- BaSrAs2 [P-62m]: r²SCAN+rVV10 and r²SCAN electron Fröhlich coupling constant 0.767, e⁻ polaron binding energy 16 meV, polaron effective mass m*p (electron) 0.25 mₑ, hole polaron coupling constant (Froehlich alpha) 1.22, polaron binding energy for holes 25 meV, hole polaron effective mass 0.94 mₑ
- Sc6Cu2O [P21/c], Sc 2p, reference: scandium, in space group 194: DFT-r2SCAN Fermi-level-referenced binding energy (BE) 398.68 eV, ΔBE 0.38 eV, ΔBE (initial-state contribution) 0.22 eV, screening contribution to the core-level shift 0.17 eV
- MgMn2F6 [R-3], at 300 K: r²SCAN+U third-order force as a percentage of the second-order force for classical thermal displacements 24, percentage share of four-phonon interactions in the scattering of heat-conducting phonons 15, percentage of lattice thermal conductivity from wave-like tunnelling 13
- AlSiP [P3m1]: r²SCAN + SOC intrinsic Saa(600 K) -50 μV K⁻¹, intrinsic Saa(900 K) -72 μV K⁻¹, intrinsic Scc(600 K) -1018 μV K⁻¹, intrinsic Scc(900 K) -605 μV K⁻¹
- Cs2MnP2O7 [Pnma]: r²SCAN+U and HSE06 electronic contribution to the dielectric constant 2.43, ε_ion 3.91, index of refraction 1.56, n_max − n_min 0.015, reflectivity below the band gap 0.048, electronic polarizability 16.9 Å³ per formula unit
- low-temperature monoclinic barium bismuthate [P21/c]: DFT-r2SCAN electron Fröhlich coupling constant 0.824, e⁻ polaron binding energy 38 meV, polaron effective mass m*p (electron) 0.29 mₑ, average longitudinal optical (LO) phonon energy 45 meV
- AgAuAl2Te4 [I-4]: r²SCAN+rVV10 and r²SCAN elastic modulus c11 71.2 GPa, elastic modulus c12 45.9 GPa, elastic modulus c13 47.2 GPa, elastic modulus c33 67.9 GPa, elastic modulus c44 24.4 GPa, elastic modulus c66 26.2 GPa
- WAl12 [Im-3]: DFT-r2SCAN critical temperature Tc (Coulomb pseudopotential μ* = 0.10) 0.11 K, critical temperature Tc (Coulomb pseudopotential μ* = 0.16) 0.00 K
- r-BN [R3m], holes: HSE06 + SOC 300 K Seebeck coefficient when doped to 1e+18 carriers per cubic centimeter 693 μV K⁻¹, 300 K Seebeck coefficient when doped to 1e+19 carriers per cubic centimeter 495 μV K⁻¹, 300 K Seebeck coefficient when doped to 1e+20 carriers per cubic centimeter 297 μV K⁻¹, 300 K Seebeck coefficient when doped to 1e+21 carriers per cubic centimeter 106 μV K⁻¹
- arsenic pentoxide (As2O5) [P41212], conduction-band electrons: r²SCAN + SOC 300 K Seebeck coefficient when doped to 1e+18 carriers per cubic centimeter -374 μV K⁻¹, 300 K Seebeck coefficient when doped to 1e+19 carriers per cubic centimeter -187 μV K⁻¹, 300 K Seebeck coefficient when doped to 1e+20 carriers per cubic centimeter -56 μV K⁻¹
- IrSb2 [P21/c]: HSE06 + SOC intrinsic conductivity normalised by the scattering time τ along the axis of highest σ at 600 K 0.010 ×10¹⁸ per Ω m s, intrinsic conductivity normalised by the scattering time τ along the axis of highest σ at 900 K 0.24 ×10¹⁸ per Ω m s, electrical conductivity divided by relaxation time (undoped, second-best conducting axis, 600 K) 0.0062 ×10¹⁸ per Ω m s, electrical conductivity divided by relaxation time (undoped, second-best conducting axis, 900 K) 0.15 ×10¹⁸ per Ω m s, undoped σ/τ along the least conducting axis at 600 K 0.0055 ×10¹⁸ per Ω m s, undoped σ/τ along the least conducting axis at 900 K 0.13 ×10¹⁸ per Ω m s
- K5AuO2Te [P4/mmm]: r²SCAN+rVV10 root-mean-square displacement of potassium along the c axis at 298 K 0.153 angstrom, u_rms of K perpendicular to c at 298 K 0.151 angstrom, root-mean-square displacement of gold along the c axis at 298 K 0.100 angstrom, u_rms of Au perpendicular to c at 298 K 0.115 angstrom, root-mean-square displacement of oxygen along the c axis at 298 K 0.105 angstrom, u_rms of O perpendicular to c at 298 K 0.131 angstrom
- β1-K2ThF6, valence-band holes: r²SCAN + SOC (remark: The holes are so heavy that they may hop rather than move in bands, which the calculation assumes) 600 K Seebeck coefficient when doped to 1e+18 carriers per cubic centimeter 849 μV K⁻¹, 600 K Seebeck coefficient when doped to 1e+19 carriers per cubic centimeter 651 μV K⁻¹, 600 K Seebeck coefficient when doped to 1e+20 carriers per cubic centimeter 453 μV K⁻¹, 600 K Seebeck coefficient when doped to 1e+21 carriers per cubic centimeter 256 μV K⁻¹
- Bi3ScS6 [P21/m], at 300 K: r²SCAN+rVV10 third-order force as a percentage of the second-order force for classical thermal displacements 18, percentage share of four-phonon interactions in the scattering of heat-conducting phonons 12, percentage of lattice thermal conductivity from wave-like tunnelling 37
- L21 Co2FeSi: DFT-PBEsol electron-phonon resistivity at 300 K 7.0 micro-ohm cm
- Ba3Ti2O7 [I4/mmm], conduction-band electrons: HSE06 + SOC 300 K Seebeck coefficient when doped to 1e+18 carriers per cubic centimeter -520 μV K⁻¹, 300 K Seebeck coefficient when doped to 1e+19 carriers per cubic centimeter -323 μV K⁻¹, 300 K Seebeck coefficient when doped to 1e+20 carriers per cubic centimeter -143 μV K⁻¹, 300 K Seebeck coefficient when doped to 1e+21 carriers per cubic centimeter -26 μV K⁻¹
- SrAg2SiSe3S [P1]: r²SCAN+rVV10 and r²SCAN electron Fröhlich coupling constant 0.998, e⁻ polaron binding energy 20 meV, polaron effective mass m*p (electron) 0.28 mₑ, hole polaron coupling constant (Froehlich alpha) 1.25, polaron binding energy for holes 25 meV, hole polaron effective mass 0.45 mₑ
- Sr2Cu2Zn [Immm]: DFT-r2SCAN electrical resistivity along the a axis at 300 K 17 micro-ohm cm, 300 K resistivity in the b direction 32 micro-ohm cm, resistivity parallel to c at 300 K 53 micro-ohm cm
- FeV2O6 [C2/m]: r²SCAN+U maximum phonon frequency 964 1/cm, maximum longitudinal phonon frequency at the Gamma point 963 1/cm, phonon band centre 398 1/cm, Debye temperature ΘD based on the mean phonon frequency ⟨ω⟩ 764 K, largest phonon band gap 0 1/cm, E_ZPE 74.1 meV/atom
- EuZnAsF [P4/nmm]: DFT-r2SCAN energy above the hull (EAH) 0.0 meV/atom, crystal binding energy relative to isolated atoms 3.92 eV atom⁻¹, volumetric mass density 6.95 g/cc
- TlBa2SbO6 [Fm-3m], valence-band holes: HSE06 + SOC 600 K Seebeck coefficient when doped to 1e+18 carriers per cubic centimeter 800 μV K⁻¹, 600 K Seebeck coefficient when doped to 1e+19 carriers per cubic centimeter 602 μV K⁻¹, 600 K Seebeck coefficient when doped to 1e+20 carriers per cubic centimeter 405 μV K⁻¹, 600 K Seebeck coefficient when doped to 1e+21 carriers per cubic centimeter 220 μV K⁻¹
- Sr2CdAs2 [Cmc21], holes: r²SCAN + SOC (remark: The undoped crystal's own electrons and holes change the coefficient by 10 μV/K or more up to 10¹⁸ per cm³ at 900 K, and the second set's often at heavier doping and lower temperature too. Those values hang on the gap, and on giving electrons and holes the same relaxation time. r2SCAN usually makes a gap too narrow. HSE06 gives these bands a gap of 1.19 eV) maximum power factor per unit relaxation time (PF/τ) at 300 K 4.6 ×10¹⁰ W/(m K² s), maximum power factor per unit relaxation time (PF/τ) at 600 K 15 ×10¹⁰ W/(m K² s), maximum power factor per unit relaxation time (PF/τ) at 900 K 27 ×10¹⁰ W/(m K² s)
- indium fluoride (InF3) [R-3c]: DFT-r2SCAN nearest-neighbour bond length d(In–F) 2.08 angstrom
- D022 VAl3 [I4/mmm]: r²SCAN + SOC (remark: The undoped crystal's own electrons and holes change the coefficient by 10 μV/K or more up to 10²¹ per cm³ at 300 K, up to 10²¹ at 600 K and up to 10²¹ at 900 K, and the second set's often at heavier doping and lower temperature too. Those values hang on the overlap, and on giving electrons and holes the same relaxation time. HSE06 gives these bands no gap) intrinsic Seebeck coefficient at 300 K with DOS scattering -105 μV K⁻¹, intrinsic Seebeck coefficient at 600 K with DOS scattering -74 μV K⁻¹, intrinsic Seebeck coefficient at 900 K with DOS scattering -61 μV K⁻¹